First-principles data

Compound; Space group; Case; Theory; Remark; Result
Si; Fd3̄m, no. 227; Si-site Bi impurity at the 30-degree Shockley partial dislocation, Burgers vector 1/6⟨112⟩, line along ⟨110⟩, glide plane (111), core structure: glide set, with its core atoms paired along the line, one defect per 15.4 Å of line; dielectric-dependent r²SCAN hybrid on r²SCAN geometries; the same calculation in r2SCAN missed its lab check; binding energy to the dislocation in charge state +1 (positive = attractive) 0.33 eV
clean NiAl(110); -; Ti atom (bonded to 4 O, and to Ni of the surface) of intact adsorbed Ti(OMe)4, surface concentration Γ = 1.08 nm⁻²; r²SCAN ΔSCF on r²SCAN+rVV10 geometries; "not checked against measurements; less sure for a transition metal in a compound"; "core-level Ti 2p3/2 binding-energy shift (relative to Ti bonded to 4 O in gaseous Ti(OMe)4, after adding the adsorbate-free surface's work function) -2.27 eV; initial-state part of the Ti 2p3/2 shift (relative to Ti bonded to 4 O in gaseous Ti(OMe)4, after adding the adsorbate-free surface's work function) 1.46 eV; final-state (screening) part of the Ti 2p3/2 shift (relative to Ti bonded to 4 O in gaseous Ti(OMe)4, after adding the adsorbate-free surface's work function) -3.73 eV"
second transition state in the aqueous cleavage of the Si-N bond of Si(NH2)2-NH in the ring Si(NH2)2NH(SiH2NH) (a cluster model of silicon nitride) by H3PO4; -; "3 further explicit waters, etchant at 1 mol/L, associative path; at this point: 2 H transfers"; B3LYP-D4/C-PCM; -; "d(Si–N) for the bond to the leaving group 1.908 angstrom; magnitude of the imaginary wavenumber 863 cm^-1"
a-InGaZnO₄; -; "O atom (bonded to 2 In and 2 Zn; 3.19 Å from the defect) at an O vacancy holding one H (charge -1; as H on metal; the missing O was bonded to 2 In and 2 Zn; nearest metals In at 2.0 Å, Zn at 2.0 Å, In at 2.5 Å, Zn at 2.8 Å and Ga at 3.6 Å)"; r²SCAN; "not checked against measurements; a learned potential made the glass; it may ionize in a larger cell; metals trap two of the electrons, and in HSE06 such forms are almost never as stable as charge +1; without the cell's charged background, about 0.2 eV higher per unit of positive charge; with the core hole its sign may differ"; "O 1s XPS binding energy shift (initial-state approximation) referenced to the mean of all O sites in the defect-free film -0.24 eV; change in the atom's initial-state O 1s binding energy on introducing the defect 0.14 eV"
clean Co(0001); -; "O atom (bonded to C, and to 3 Co of the surface; accepting an H bond from O) of intact adsorbed acetylacetone (enol), surface concentration Γ = 1.19 nm⁻²"; r²SCAN on r²SCAN+rVV10 geometries; -; "atoms-in-molecules (AIM) charge on O in the ground state -1.16 e; Bader charge of O with the core hole (hole charge included) -0.76 e; adsorbate Bader electron gain in the core-hole state (overstates charge transfer) 0.73"
an isolated pair of neutral Ca and Cs atoms; -; lowest electronic state found, head-on collision, by centre-of-mass energy; scalar-relativistic r²SCAN; not checked against measurements; "classical turning point at 1000 eV 0.611 angstrom; classical turning point at 3000 eV 0.4206 angstrom"
amorphous In-Ga-Zn-O (In:Ga:Zn = 3:1:2); -; "O atom (bonded to 4 In; 3.24 Å from the defect) at interstitial H (charge +1; as a hydroxyl; nearest metals In at 2.6 Å, In at 2.6 Å, In at 2.7 Å, In at 3.1 Å and In at 3.3 Å)"; HSE06 on r²SCAN geometries; "such values missed their lab check; a learned potential made the glass"; ¹⁷O C_Q 1.70 MHz
antipolar orthorhombic (Pbca) HfO₂ doped with 12.5 cat.% In, charge-compensated by oxygen vacancies on 3.12% of the O sites; -; zero external stress, random alloy modelled by one Hf₂₈In₄O₆₂ SQS; r²SCAN; not checked against measurements; "shortest pseudocubic lattice parameter 5.047 angstrom; median of the three pseudocubic lattice parameters 5.063 angstrom; longest edge of the pseudocubic cell 5.240 angstrom"
beta-Si₃N₄; -; iron in an interstitial position (Feᵢ), spin-polarized, total moment 3 μB at charge state -1 and 2 μB at charge state -2, not the lowest-energy structure but a metastable one at charge state -2; HSE; such barriers missed their lab check, and real ones can be far lower; "classical barrier for electron capture at charge state -1 (configuration-coordinate diagram) 0.00 eV; electron capture barrier from Marcus theory (initial charge state -1) 0.01 eV"
RuAl; Pm3̄m, no. 221; V_Al–He complex; r²SCAN+rVV10 on rescaled r²SCAN geometries; "not checked against measurements; the lone vacancy reconstructs, with one Ru atom moved from its own site to a site of Al"; "log10 of the vacancy-to-host-atom ratio at which half of the helium is trapped at 100 °C -41.0; log10 of the vacancy-to-host-atom ratio at which half of the helium is trapped at 400 °C -22.7; log10 of the vacancy-to-host-atom ratio at which half of the helium is trapped at 800 °C -14.2"
gas-phase ion-pair formation e⁻ + BF3(NCMe) → BF2(NCMe)⁺ + F⁻ + e⁻; -; NCMe: acetonitrile; B2GP-PLYP-D3(BJ)//ωB97X-D3(BJ); not checked against measurements; thermochemical reaction threshold ΔE(0 K) 8.91 eV
α-Al₂O₃; R3̄c, no. 167; phosphorus on the aluminum site (P_Al), charge -3, spin 1/2, about C1 symmetry, nucleus: O with 4 Al at 1.79 to 2.02 Å, 2.78 Å from the atom with the most spin; DD-PBE0 on HSE06 geometries; this charge is never the stable one; "¹⁷O isotropic hyperfine coupling constant -25.4 MHz; A_dip(¹⁷O) (A∥ = A_iso + 2A_dip) -4.92 MHz; ¹⁷O NQCC 2.65 MHz; N↑ − N↓ in the atom's Voronoi cell 0.035 electrons"